formula, symmetry, system, method, remark, result
bixbyite indium(III) oxide, "Ia-3, cubic", "Ga_In-V_In associate, on the In site with 6 O neighbours at a mean 2.18 Å and the In site with 6 O neighbours at a mean 2.19 Å, net spin 1 μB at charge -2 and 0 μB at charge -3, in a metastable form at charge -2", DD-r²SCAN, one charge is never the lowest (negative U); such values missed their lab check, "relaxation energy in charge state -2, from the equilibrium geometry of charge state -3 1.12 eV; dimensionless Huang–Rhys coupling constant S for the defect relaxing in charge state -2 from its charge -3 geometry 35; effective phonon energy ħΩ in charge state -2, along the -2/-3 configuration coordinate 28 meV; relaxation energy in charge state -3, from the equilibrium geometry of charge state -2 1.25 eV; dimensionless Huang–Rhys coupling constant S for the defect relaxing in charge state -3 from its charge -2 geometry 35; effective phonon energy ħΩ in charge state -3, along the -2/-3 configuration coordinate 33 meV"
anatase titania, -, "point defect N_O, net spin 1 μB at charge +4 and 2 μB at charge +3, in a metastable form at charge +4", DFT (r2SCAN), it has rearranged away from the named sites; one charge is never the lowest (negative U); from an extrapolated curve; such values missed their lab check, "relaxation energy in charge state +4, from the equilibrium geometry of charge state +3 1.90 eV; relaxation energy in charge state +3, from the equilibrium geometry of charge state +4 3.05 eV"
cubic diamond (carbon), -, "point defect Zr_C, net spin 0 μB at charge 0 and 1 μB at charge -1", DD-r²SCAN, such values missed their lab check, "relaxation energy in charge state 0, from the equilibrium geometry of charge state -1 0.12 eV; dimensionless Huang–Rhys coupling constant S for the defect relaxing in charge state 0 from its charge -1 geometry 4.4; effective phonon energy ħΩ in charge state 0, along the 0/-1 configuration coordinate 27 meV; relaxation energy in charge state -1, from the equilibrium geometry of charge state 0 0.63 eV; dimensionless Huang–Rhys coupling constant S for the defect relaxing in charge state -1 from its charge 0 geometry 27; effective phonon energy ħΩ in charge state -1, along the 0/-1 configuration coordinate 23 meV"
hexagonal La2O3, P-3m1, "Ge on La's site, net spin 1 μB at charge -2 and 0 μB at charge -3", DFT (r2SCAN), one charge is never the lowest (negative U); it has rearranged away from the named sites; such values missed their lab check, "relaxation energy in charge state -2, from the equilibrium geometry of charge state -3 0.84 eV; dimensionless Huang–Rhys coupling constant S for the defect relaxing in charge state -2 from its charge -3 geometry 34; effective phonon energy ħΩ in charge state -2, along the -2/-3 configuration coordinate 18 meV; relaxation energy in charge state -3, from the equilibrium geometry of charge state -2 0.88 eV; dimensionless Huang–Rhys coupling constant S for the defect relaxing in charge state -3 from its charge -2 geometry 33; effective phonon energy ħΩ in charge state -3, along the -2/-3 configuration coordinate 20 meV"
β-gallium(III) oxide, -, "point defect Na_Ga, on the Ga site with 6 O neighbours at a mean 2.00 Å, net spin 1 μB at charge -1 and 0 μB at charge -2", hybrid DFT (HSE06), such values missed their lab check, "relaxation energy in charge state -1, from the equilibrium geometry of charge state -2 0.93 eV; dimensionless Huang–Rhys coupling constant S for the defect relaxing in charge state -1 from its charge -2 geometry 24; effective phonon energy ħΩ in charge state -1, along the -1/-2 configuration coordinate 30 meV; relaxation energy in charge state -2, from the equilibrium geometry of charge state -1 1.30 eV; dimensionless Huang–Rhys coupling constant S for the defect relaxing in charge state -2 from its charge -1 geometry 31; effective phonon energy ħΩ in charge state -2, along the -1/-2 configuration coordinate 36 meV"
4H-SiC, P63mc, "C on Si's site next to Cl on C's site, on the hexagonal site of C and the quasi-cubic site of Si, net spin 1 μB at charge 0 and 0 μB at charge -1", DD-r²SCAN, the same atoms are lower as another defect; depends on the cell's size; such values missed their lab check, "relaxation energy in charge state 0, from the equilibrium geometry of charge state -1 0.59 eV; dimensionless Huang–Rhys coupling constant S for the defect relaxing in charge state 0 from its charge -1 geometry 9.3; effective phonon energy ħΩ in charge state 0, along the 0/-1 configuration coordinate 59 meV; relaxation energy in charge state -1, from the equilibrium geometry of charge state 0 0.47 eV; dimensionless Huang–Rhys coupling constant S for the defect relaxing in charge state -1 from its charge 0 geometry 7.1; effective phonon energy ħΩ in charge state -1, along the 0/-1 configuration coordinate 61 meV"
m-hafnia, -, "Si_Hf-W_Hf associate, net spin 2 μB at charge 0 and 1 μB at charge -1, in a metastable form at charge -1", DFT (r2SCAN), from an extrapolated curve; such values missed their lab check, "relaxation energy in charge state -1, from the equilibrium geometry of charge state 0 0.73 eV; dimensionless Huang–Rhys coupling constant S for the defect relaxing in charge state -1 from its charge 0 geometry 28"
wurtzite aluminum nitride, "P63mc, hexagonal", "Sc_Al-H_i associate, net spin 0 μB at charge +1 and 1 μB at charge 0, in a metastable form at charge +1", hybrid DFT (HSE06), one charge is never the lowest (negative U); such values missed their lab check, "relaxation energy in charge state +1, from the equilibrium geometry of charge state 0 3.53 eV; relaxation energy in charge state 0, from the equilibrium geometry of charge state +1 1.45 eV"
α-aluminum oxide, "R-3c, rhombohedral", "C_O-H_i associate, net spin 0 μB at charge +3 and 1 μB at charge +2, in a metastable form at charge +2", DFT (r2SCAN), it has rearranged away from the named sites; one charge is never the lowest (negative U); such values missed their lab check, "relaxation energy in charge state +3, from the equilibrium geometry of charge state +2 2.61 eV; relaxation energy in charge state +2, from the equilibrium geometry of charge state +3 4.16 eV"
baddeleyite (zirconium dioxide), -, "point defect Ti_Zr, net spin 1 μB at charge -1 and 2 μB at charge -2", hybrid DFT (HSE06), such values missed their lab check, "relaxation energy in charge state -1, from the equilibrium geometry of charge state -2 0.87 eV; dimensionless Huang–Rhys coupling constant S for the defect relaxing in charge state -1 from its charge -2 geometry 14; effective phonon energy ħΩ in charge state -1, along the -1/-2 configuration coordinate 55 meV; effective phonon energy ħΩ in charge state -2, along the -1/-2 configuration coordinate 49 meV"
wurtzite zinc(II) oxide, -, "N_O-V_Zn associate, net spin 0 μB at charge +3 and 1 μB at charge +2, in a metastable form at charge +2", DFT (r2SCAN), it has rearranged away from the named sites; the same atoms are lower as another defect; one charge is never the lowest (negative U); such values missed their lab check, "relaxation energy in charge state +3, from the equilibrium geometry of charge state +2 1.04 eV; dimensionless Huang–Rhys coupling constant S for the defect relaxing in charge state +3 from its charge +2 geometry 35; effective phonon energy ħΩ in charge state +3, along the +3/+2 configuration coordinate 26 meV; effective phonon energy ħΩ in charge state +2, along the +3/+2 configuration coordinate 29 meV"
alpha-quartz silicon dioxide, -, "F_O-Sn_Si associate, net spin 1 μB at charge 0 and 0 μB at charge -1, in a metastable form at charge 0", HISS, it has rearranged away from the named sites; such values missed their lab check, "relaxation energy in charge state 0, from the equilibrium geometry of charge state -1 1.47 eV; relaxation energy in charge state -1, from the equilibrium geometry of charge state 0 1.68 eV"
HZO, "Pc, monoclinic", "point defect N_O, on the O site with 1 Hf + 2 Zr neighbours at a mean 2.11 Å, net spin 0 μB at charge +3 and 1 μB at charge +2, in a metastable form at charge +2", hybrid DFT (HSE06), it has rearranged away from the named sites; a lower electronic state was found; such values missed their lab check, "relaxation energy in charge state +3, from the equilibrium geometry of charge state +2 2.37 eV; relaxation energy in charge state +2, from the equilibrium geometry of charge state +3 3.52 eV"
cubic yttria, "Ia-3, cubic", "point defect Cl_O, net spin 1 μB at charge 0 and 2 μB at charge -1", DFT (r2SCAN), from an extrapolated curve; such values missed their lab check, "relaxation energy in charge state -1, from the equilibrium geometry of charge state 0 1.17 eV; dimensionless Huang–Rhys coupling constant S for the defect relaxing in charge state -1 from its charge 0 geometry 31"
beta-silicon nitride, -, "C_Si-Ti_Si associate, net spin 0 μB at charge -2 and 1 μB at charge -3, in a metastable form at charge -2", DFT (r2SCAN), it has rearranged away from the named sites; such values missed their lab check, "relaxation energy in charge state -2, from the equilibrium geometry of charge state -3 0.65 eV; dimensionless Huang–Rhys coupling constant S for the defect relaxing in charge state -2 from its charge -3 geometry 9.3; effective phonon energy ħΩ in charge state -2, along the -2/-3 configuration coordinate 57 meV; relaxation energy in charge state -3, from the equilibrium geometry of charge state -2 0.65 eV; dimensionless Huang–Rhys coupling constant S for the defect relaxing in charge state -3 from its charge -2 geometry 9.7; effective phonon energy ħΩ in charge state -3, along the -2/-3 configuration coordinate 54 meV"
3C-gallium(III) phosphide, -, "point defect Ga_i, net spin 0 μB at charge +1 and 1 μB at charge 0", hybrid DFT (HSE06), one charge is never the lowest (negative U); such values missed their lab check, "relaxation energy in charge state +1, from the equilibrium geometry of charge state 0 1.03 eV"